Simulation summary

crystal, symmetry, system, functional, remark, ²⁹Si HFC A_xx (principal value of smallest magnitude) [MHz], median-magnitude eigenvalue of A(²⁹Si) [MHz], largest-magnitude principal value of the ²⁹Si hyperfine tensor [MHz]
diamond cubic Si, No. 227, "vacancy–vacancy complex (V_Si–V_Si), charge +1, spin 1/2, about C2h symmetry, nucleus: Si with 3 Si at 2.36 to 2.44 Å, 3.7 Å from the atom with the most spin, mean of 4 alike", HSE06, the ground state is unsure; not the lowest state that a search found; the isotropic part lacks core polarization, -23.1, -26.2, -27.8
beta-Si3N4, No. 176, "vacancy–Ti complex (V_N–Ti_Si), charge 0, spin 1/2, on the N site with 3 Si at a mean 1.73 Å, about Cs symmetry, nucleus: Si with 4 N at 1.71 to 1.74 Å, 3.17 Å from the atom with the most spin, mean of 2 alike", HSE06, the isotropic part lacks core polarization, -7.59, -7.64, -8.91
3C-SiC, F-43m, "vacancy of Si, 3C polytype, charge -1, spin 3/2, about Td symmetry, nucleus: Si with 4 C at 1.83 to 1.91 Å, 1.83 Å from the atom with the most spin, mean of 12 alike", HSE06, the isotropic part lacks core polarization, 8.34, 8.76, 9.06
quartz (SiO2), No. 154, "Cu–B complex (Cu_i–B_Si), charge +1, spin 1/2, about C1 symmetry, nucleus: Si with 4 O at 1.58 to 1.65 Å, 2.78 Å from the atom with the most spin", HSE06, the isotropic part lacks core polarization, 2.09, 2.78, 4.25
Si2N2O, No. 36, "vacancy–O complex (V_N–O_N), charge -1, spin 1/2, about C1 symmetry, nucleus: Si with 1 O at 1.68 Å, 2 N at 1.76 to 1.80 Å and 1 Si at 2.36 Å, 2.36 Å from the atom with the most spin", HSE06, the isotropic part lacks core polarization, -133, -141, -190
zinc blende SiGe, -, "H–vacancy complex (H_i–V_Si), an ordered alloy, charge 0, spin 1/2, about Cs symmetry, nucleus: Si with 4 Ge at 2.40 Å, 6.05 Å from the atom with the most spin", HSE06, the isotropic part lacks core polarization, -9.26, -9.74, -15.9
hafnon (HfSiO4), -, "O monovacancy (V_O), charge -3, spin 1/2, about Cs symmetry, nucleus: Si with 3 O at 1.77 to 1.78 Å and 1 Hf at 2.53 Å, 2.53 Å from the atom with the most spin", HSE06, the state is in doubt; the isotropic part lacks core polarization, 7.33, 56.3, 59.5
m-HfO2, -, "Si replacing Hf (Si_Hf), charge +1, spin 1/2, about C1 symmetry, nucleus: Si with 5 O at 1.71 to 1.88 Å, part of the defect, 2.76 Å from the atom with the most spin", HSE06, the isotropic part lacks core polarization, 14.9, 16.2, 16.6